- MnSb2Se5 (Cc, no. 9): r²SCAN+rVV10 mean atomic volume 27 Å^3/atom
- WO2 (P63/mmc): r²SCAN+rVV10 calculated E_gap 1.2 eV
- Pa2ZnC2 (I4/mmm, no. 139): r2SCAN meta-GGA shear modulus G 87 GPa, elastic modulus 220 GPa
- MnRuIrSi (F-43m, no. 216): r2SCAN meta-GGA energetic preference for ferromagnetism over the lowest-lying alternative ordering -5 meV per magnetic atom
- Sr2YCoO5 (P-1): r²SCAN+U calculated E_gap 2.5 eV
- WReCN (P63/mmc): r2SCAN meta-GGA mean atomic volume 10 Å^3/atom
- Ca2CrOsO6 (P2_1/c, no. 14): r²SCAN+U formation energy -2.5 eV per atom
- La2Co3NiB4 (C222, no. 21), double counting: fixed, bands: r2scan, kelvin: 600: r²SCAN+DMFT at 600 K with a fixed double counting, paramagnetic DMFT gap in the paramagnetic phase 0.0 eV, m*/m_band (DMFT) 1.12, γ per formula unit (DMFT) 8.9 mJ/(mol K²), largest persistent on-site moment along one axis in the paramagnetic DMFT solution 0.06 Bohr magnetons, maximum root-mean-square z component of the instantaneous local moment in DMFT 1.39 Bohr magnetons